{"formula": "InGeTe", "sg": "R-3m", "xc": "hybrid DFT (HSE06)", "smallest vertical energy difference, up to 5 eV, between the electron band and the next band near the conduction band edge in HSE06 [eV]": 1.59}
{"formula": "chalcopyrite BeSnAs2", "case": "carriers: electrons", "xc": "hybrid DFT (HSE06)", "smallest vertical energy difference, up to 5 eV, between the electron band and the next band near the conduction band edge in HSE06 [eV]": 0.12}
{"formula": "stannite-type Cu2HgGeTe4", "xc": "hybrid DFT (HSE06)", "smallest vertical energy difference, up to 5 eV, between the electron band and the next band near the conduction band edge in HSE06 [eV]": 1.43}
{"formula": "AgZnGaSe3", "sg": "Cm", "xc": "hybrid DFT (HSE06)", "smallest vertical energy difference, up to 5 eV, between the electron band and the next band near the conduction band edge in HSE06 [eV]": 1.89}